Computed values

[PBE+D3(BJ)] WMoS₂Se₂ (Cm, No. 8): average volume per atom = 19 Å3/atom
[bond-order (force field)] Cd₃Se₂Te (Cmc2₁, No. 36), +2% biaxial strain parallel to (010), zero out-of-plane strain: ΔE vs. the undeformed cell = 7.757 meV atom⁻¹, mean in-plane stress σ∥ (positive = tensile) = 1.986 GPa
[DFT-PBEsol] Ba₂InSbO₆ (P4/mmm, No. 123) (remark: without LO-TO splitting): highest phonon wavenumber at q = 0 (without LO–TO splitting) = 678 cm^-1
[DFT (r2SCAN)] KNaTa₂Se₆ (P4/mmm, No. 123) (remark: doubtful): electronic density of states near the Fermi level (within about 0.2 eV) = 0.333 states/eV per atom
[DFT-PBE] pre-perovskite PTO (I4/m, No. 87), -1.5% isotropic strain within the (110) plane: ΔE vs. the undeformed cell = 3.491 meV atom⁻¹, mean in-plane stress σ∥ (positive = tensile) = -2.513 GPa
[DFT-PBEsol] LaAuCdCu (F4̄3m, No. 216): electronic density of states near the Fermi level (within about 0.2 eV) = 0.879 states/eV per atom, average vF = 4.550 10⁵ m/s
[MACE-MPA-0+D3(BJ) (machine-learned potential)] Ba₃HfTi₂O₉ (Amm2, No. 38): average volume per atom = 14 Å3/atom
[DFT-PBE] rhodium(III) oxide (Rh₂O₃) (R3̄c, No. 167), +1.6% isotropic strain within the (0001) plane: direction-averaged hole mass mh (harmonic mean) = 2.029 m0, ΔE vs. the undeformed cell = 5.274 meV atom⁻¹, mean in-plane stress σ∥ (positive = tensile) = 4.845 GPa
[MACE-MPA-0 (machine-learned potential)] Ru2Co3Au3 (P4mm): c44 = 63.89 GPa
[DFT-PBEsol] Mn3Co3GaGe (P4mm): electronic density of states near the Fermi level (within about 0.2 eV) = 0.874 states/eV per atom, spin polarisation in the vicinity of the Fermi level = 4.16 %, largest local magnetic moment (spin contribution) = 2.168 μ_B
[MACE-MPA-0 (machine-learned potential)] HfWN2 (P-3m1): c44 = 120.9 GPa, ν_VRH = 0.312, longitudinal wave speed cL in a polycrystal = 5.211 km/s, vt (polycrystal) = 2.722 km/s, elastic-constant Debye temperature TD = 407.1 K
[r²SCAN+D3(BJ)] lithium tellurite (Li₂TeO₃) (Cmm2, No. 35): ρ = 3.694 g/cm^3, average nearest-neighbour interatomic distance = 1.896 Å, length of lattice vector a = 4.105 Å, cell parameter along the b axis = 10.09 Å, c-axis length = 4.112 Å, average Li-site bond length (first coordination sphere) = 1.889 Å